According to r2SCAN, an O atom (neighbours Ga at 1.93 Å (which has 3 O), Ga at 1.96 Å (4 O), Zn at 1.99 Å (4 O), In at 2.26 Å (5 O); 2.81 Å from the defect) at an O vacancy holding one H (charge +1; as H on metal; the missing O was bonded to 1 In, 1 Ga and 2 Zn; nearest metals Ga at 1.7 Å, Zn at 2.1 Å, In at 2.5 Å, Zn at 2.8 Å and Zn at 3.5 Å) in amorphous InGaZnO_x (In/Ga/Zn molar ratio 4/2/3) (remark: not checked against measurements; a learned potential made the glass; without the cell's charged background, about 0.2 eV higher per unit of positive charge; with the core hole its sign may differ) has an initial-state O 1s binding-energy shift (relative to its element's mean in the defect-free film) of 0.68 eV and an initial-state O 1s binding-energy shift (relative to the same atom without the defect) of 0.67 eV. At the HISS level, an O vacancy near the interface of amorphous SiO2 on amorphous InGaZnO4 (1.5 Å into the amorphous SiO2 from interface 2, at a site bonded to 2 Si) (remark: one site in one model; shallow levels aren't counted; includes a wider rearrangement of the stack) shows a stable charge across the gap of amorphous InGaZnO4 of 2 e. At the PBEsol ΔSCF on r2SCAN geometries level, a pair made of O-site F and O-site F in α-quartz silica (P3₂21, no. 154) (charge 0, atom: F with 1 Si at 1.60 Å, part of the defect) (remark: such values missed their lab check, which had only other elements) shows a core-level F 1s binding-energy shift (relative to F on O's site at charge +1) of -4.37 eV. According to PBE0-D4//rev-vdW-DF2, solid Ga(CH6N2)(Me)3 (CH6N2 has SMILES CNN) (molecular crystal, space group P21/c, Z = 4 in the primitive cell) (remark: the same calculation in rev-vdW-DF2 missed its lab check on differences between like compounds; melting and decomposition are ignored; this method overstates metal-organics' vapor pressures, on average over tenfold) has a log10 of the vapor pressure in Pa (25 °C) of 0.8, a log10 of the vapor pressure in Pa (75 °C) of 3.0, a log10 of the vapor pressure in Pa (125 °C) of 4.6 and a sublimation temperature at a vapor pressure of 1 Torr of 326 K. According to HSE06, Al-site Cu in rhombohedral perovskite lanthanum aluminate (lowest-energy configuration for each charge state) (remark: rough, as the host's stress is far from linear; the supercell may bias an open shell's anisotropy; not checked against measurements) has a slope of the formation energy with tensile biaxial strain in the (001) plane (charge 0) of -84 meV/% and a slope of the formation energy with tensile strain under uniaxial stress along [100] (charge 0) of -18 meV/%. At the r2SCAN level, Pd migration by the vacancy mechanism in CuAl2 (I4/mcm) (on Al's site, paired with a vacancy of Al) (remark: this method missed its lab check) shows an activation energy of diffusion at a fixed vacancy concentration of 0.70 eV. At the ωB97M-V/SMD//B3LYP-D4 level, aqueous-phase hydrolytic cleavage of the Si–F bond of Si(OH)₂F-F with H₃O⁺ as the acid (associative pathway, 3 additional explicit waters, etchant concentration 1 mol/L) (remark: this method missed its lab check; probably too high, as the hydronium must stay beside the bond) shows an electronic energy of the reactant complex relative to the separated reactants of -38.9 kJ/mol, an electronic energy of the first transition state relative to the separated reactants (Si-O forms) of -13.2 kJ/mol, an electronic energy of the first intermediate relative to the separated reactants (adduct) of -23.0 kJ/mol, an electronic energy of the second transition state relative to the separated reactants (2 H transfers) of 15.0 kJ/mol, an electronic energy of the second intermediate relative to the separated reactants (adduct) of -16.6 kJ/mol and an electronic energy of the third transition state relative to the separated reactants (Si-F breaks and H transfer) of 19.5 kJ/mol. According to ωB97X-D3(BJ), gaseous AsMe2(iPr)⁺ (doublet, cation of: isopropyldimethylarsine) has a zero-point energy of 4.605 eV. According to PBE0-D3(BJ)//ωB97X-D3(BJ), the gas-phase EI fragmentation CF₂ClBr + e⁻ → [CFClBr]⁺ + F + 2e⁻ has a thermochemical threshold energy at 0 K of 12.83 eV. According to PBE0-D3(BJ)//ωB97X-D3(BJ), the gas-phase EI fragmentation IrO₂H₂ + e⁻ → [Ir(O)H₂]⁺ + O + 2e⁻ (remark: not checked against measurements) has a thermochemical threshold energy at 0 K of 13.78 eV. At the r2SCAN+rVV10 level, As-site Cu in arsenic triselenide (As₂Se₃) (C2/m, no. 12) (4i Wyckoff site, 6 Se neighbours, mean distance 2.68 Å) shows a distance from the Cu atom to its nearest neighbour, Se (charge +2) of 2.34 Å, a displacement of the Cu atom from the lattice site (charge +2) of 0.96 Å, a distance from the Cu atom to its nearest neighbour, Se (charge -1) of 2.37 Å, a displacement of the Cu atom from the lattice site (charge -1) of 0.52 Å, a distance from the Cu atom to its nearest neighbour, Se (charge -2) of 2.36 Å and a displacement of the Cu atom from the lattice site (charge -2) of 0.75 Å. At the transition-state theory on PBEsol with r2SCAN+rVV10's prefactor level, a single platinum adatom at the B-type step edge, with its triangular microfacet, on copper (111) (remark: the same calculation in r2SCAN+rVV10 missed its lab check on barriers; the adatom is metastable, as it's lower once it enters or rearranges the surface) shows a rate per path of hopping along the step's foot (25 °C) of 900 s⁻¹, a rate per path of hopping along the step's foot (100 °C) of 67000 s⁻¹, a rate per path of hopping along the step's foot (250 °C) of 9e+06 s⁻¹ and a rate per path of hopping along the step's foot (400 °C) of 1.4e+08 s⁻¹.